phosphorus heptabromide [#62], (110) slab, terminated by half a layer of Br, with half a layer of Br, Br, Br, half a layer of Br, half a layer of Br and P beneath / r2SCAN+rVV10 / outer atoms move out from slab middle (Br): -0.15 Å
3R-copper(I) aluminate, (01-18) slab, O-terminated, with CuAl beneath / r²SCAN / outer atoms move out from slab middle (O): -0.03 Å
orthorhombic copper monoselenide, (001) slab, Se-terminated, with Cu beneath / r²SCAN / outer atoms move out from slab middle (Se): 0.11 Å
BaCr<sub>2</sub>(P<sub>2</sub>O<sub>7</sub>)<sub>2</sub> [#2], (001) slab, O-terminated, with PO beneath / r2SCAN+U / outer atoms move out from slab middle (O): 0.02 Å
C<sub>6</sub>H<sub>18</sub>MnN<sub>4</sub>Se<sub>3</sub>Sn [#2], (001) slab, H-terminated, with 2 H beneath / r2SCAN+rVV10 / outer atoms move out from slab middle (H): 0.01 Å
Ca<sub>2</sub>PO<sub>3</sub>N [#62], (100) slab, O-terminated, with Ca beneath / r²SCAN / outer atoms move out from slab middle (O): -0.09 Å
scheelite-type strontium molybdate, (112) slab, O-terminated, with O beneath / r²SCAN / outer atoms move out from slab middle (O): -0.05 Å
ZrTiAs [#139], (001) slab, Zr-terminated, with As beneath / r²SCAN / outer atoms move out from slab middle (Zr): -0.29 Å
Zr<sub>2</sub>ZnN [#63], (021) slab, ZrZn-terminated, with N beneath / r²SCAN / outer atoms move out from slab middle (Zr): -0.02 Å / outer atoms move out from slab middle (Zn): -0.14 Å
Tl<sub>2</sub>PbGeS<sub>4</sub> [#14], (010) slab, Tl-terminated, with S, 2 S (out of GeS<sub>2</sub>), Ge (out of GeS<sub>2</sub>), TlPb, S, S, TlPb, Tl, S, GeS<sub>2</sub> and GeS<sub>2</sub> beneath / r2SCAN+rVV10 / outer atoms move out from slab middle (Tl): -0.12 Å
C15 ZrFe2 [Fd-3m], (110) surface, ending in half a plane of Fe over ZrFe / r²SCAN / outer atoms move out from slab middle (Fe): -0.14 Å
Ba<sub>3</sub>Au<sub>2</sub> [#148], (0001) slab, terminated by half a layer of Ba, with 3 Ba beneath / r²SCAN / outer atoms move out from slab middle (Ba): 0.19 Å
La5V3O7Se6 [Pmmn], (011) surface, ending in OSe over La / r²SCAN / outer atoms move out from slab middle (O): -0.18 Å / outer atoms move out from slab middle (Se): 0.13 Å
NaCl-type praseodymium monoxide, (110) slab, terminated by half a layer of PrO, with PrO beneath / r²SCAN / outer atoms move out from slab middle (Pr): -0.12 Å / outer atoms move out from slab middle (O): -0.15 Å
wurtzite-stannite Cu2ZnGeS4 [Pmn21], (010) surface, ending in Cu2S2 over ZnGeS2 / r²SCAN / outer atoms move out from slab middle (Cu): -0.51 Å / outer atoms move out from slab middle (S): 0.07 Å
SiO2 [P6222], (10-11) surface, ending in O over Si / r²SCAN / outer atoms move out from slab middle (O): -0.37 Å
FeAl<sub>3</sub>Si<sub>2</sub> [#60], (001) slab, terminated by half a layer of Al, with Al and Si beneath / r²SCAN / outer atoms move out from slab middle (Al): 0.03 Å
Bi<sub>2</sub>In<sub>2</sub>Te<sub>5</sub> [#164], (10-11) slab, Te-terminated, with Te, Bi, In and Te beneath / r2SCAN+rVV10 / outer atoms move out from slab middle (Te): -0.31 Å
Sr<sub>3</sub>BiP [#62], (100) slab, terminated by 2 Sr, with Bi beneath / r2SCAN+rVV10 / outer atoms move out from slab middle (Sr): -0.48 Å
BaGe2 [Pnma], (101) surface, ending in Ge over BaGe3 / r²SCAN / outer atoms move out from slab middle (Ge): -0.16 Å
La<sub>4</sub>B<sub>4</sub>Br<sub>5</sub> [#12], (10-1) slab, Br-terminated, with LaBr<sub>2</sub> beneath / r2SCAN+rVV10 / outer atoms move out from slab middle (Br): -0.22 Å
L21 Cu<sub>2</sub>HfAl, (100) slab, terminated by half a layer of Cu, with HfAl beneath / r²SCAN / outer atoms move out from slab middle (Cu): -0.19 Å
La4Ga2O9 [P21/c], (010) surface, ending in 2 Ga over 2 O, half a plane of O, 2 O and 2 La / r²SCAN / outer atoms move out from slab middle (Ga): -0.45 Å
CuSeO<sub>4</sub>·5H<sub>2</sub>O [#2], (01-1) slab, terminated by H (out of SeH), with OH (out of O<sub>2</sub>H), O (out of OH), H, H (out of OH), O (out of O<sub>2</sub>H), OH, Se (out of SeH) and H beneath / r2SCAN+rVV10 / outer atoms move out from slab middle (H): -0.04 Å
Ba<sub>8</sub>RhPtAu<sub>2</sub> [#10], (001) slab, terminated by half a layer of Au, with 2 Ba beneath / r²SCAN / outer atoms move out from slab middle (Au): -0.14 Å
BaMg<sub>2</sub>P<sub>2</sub> [#164], (10-10) slab, terminated by half a layer of Ba, with MgP beneath / r2SCAN+rVV10 / outer atoms move out from slab middle (Ba): -0.06 Å
CsCu<sub>2</sub>Br<sub>3</sub> [#63], (010) slab, Cs-terminated, with Br beneath / r2SCAN+rVV10 / outer atoms move out from slab middle (Cs): -0.46 Å
K2NaNiF6 [I4/mmm], (100) surface, ending in 2 F over K2NaNiF2 / r2SCAN+U / outer atoms move out from slab middle (F): -0.22 Å
CuAl2Si2O7F2 [Pnma], (010) surface, ending in F over Al / r²SCAN / outer atoms move out from slab middle (F): 1.02 Å
Mg<sub>2</sub>RuH<sub>6</sub> [#225], (331) slab, terminated by 2 H (out of MgH<sub>3</sub>), with MgH (out of MgH<sub>3</sub>) and Ru beneath / r²SCAN / outer atoms move out from slab middle (H): -0.02 Å
Na<sub>2</sub>YMoO<sub>4</sub>(PO<sub>4</sub>) [#73], (001) slab, terminated by 2 O, with Mo beneath / r²SCAN / outer atoms move out from slab middle (O): -0.06 Å
Sr<sub>2</sub>CoF<sub>6</sub> [#14], (100) slab, F-terminated, with Sr, F and F beneath / r2SCAN+U / outer atoms move out from slab middle (F): 0.01 Å